Compound & Case & Theory & Remark & Result \\
\hline
hydroxylated m-ZrO2(-111) slab carrying 4.5 bridging OH per nm² & reaction O-H* + MoOF4 → O-MoF4(OH)*, surface cell area 1.33 nm² & ωB97M-V//r2SCAN+rVV10 & r2SCAN+rVV10 missed its lab check on barriers; other bonds change too & transition-state level, with the zero of energy at the separated reactants -1.31 eV \\
transition state for S diffusion into Ni/Si-terminated NiSi(111) & axes b < a < c, 1.3 S atoms/nm², between its most stable site up to 2.15 Å deep and that 2.15 to 4.3 Å deep & rev-vdW-DF2 & the saddle leads to a state with a displaced host atom & h_S above the clean-surface top atomic plane -3.05 Å; minimum S–Ni interatomic distance 2.09 Å; minimum S–Si interatomic distance 2.18 Å; S Bader charge -1.17 e \\
β-Si3N4(0001) termination carrying 6.0 NH2 + 6.0 NH per nm² & Hf atom (bonded to 4 I, and to N of the surface) of intact adsorbed HfI4, surface coverage 0.67 nm⁻² & r2SCAN on r2SCAN+rVV10 geometries & less sure, as electrons probably drifted into a level that the hole pulls down & Bader charge on Hf in the core-hole state, including the charge of the hole 1.85 e; increase in the adsorbate's Bader electron population with the core hole (an overestimate of the charge transfer) 0.26 \\
hydroxylated α-Al2O3(0001) surface with 15.3 bridging OH groups per nm² & intact adsorbed HfBr4, surface coverage 0.73 nm⁻² & r2SCAN on r2SCAN+rVV10 geometries & - & vacuum level (VL) shift due to the adsorbate, referenced to the adsorbate-free surface 2.08 eV \\
gas-phase reaction Hf(NHMe)(OMe)3 → Hf(OMe)3 + NHMe & - & PBE0-D3(BJ) & not checked against measurements & enthalpy of bond dissociation at 298 K 379.5 kJ mol⁻¹; reaction entropy change at 298 K, 1 bar 197 J/(mol K) \\
protonolysis reaction TiF4 + (CH3)2NNH2 → Ti(CH3N(CH3)NH)F3 + HF in the gas phase & - & PW6B95-D3(BJ)//ωB97X-D3(BJ) & the same calculation in ωB97M-V missed its lab check on activation energies; the saddle lies below the separated products & enthalpy barrier at 298 K with respect to the free reactants on the singlet potential energy surface 21.5 kJ mol⁻¹ \\
AlAs (aluminum arsenide) & As-site Sn & G0W0 from r2SCAN + r2SCAN relaxation energies & a charge may not be stable; not converged with the cell's size; not checked against measurements & (2+/+) level relative to the valence band maximum 0.13 eV \\
gaseous SiMe2F2 & name: difluorodimethylsilane & PBE0-D3(BJ)//ωB97X-D3(BJ) & not checked against measurements & vertical ionization potential 11.14 eV; adiabatic ionization energy (AIE) 10.41 eV \\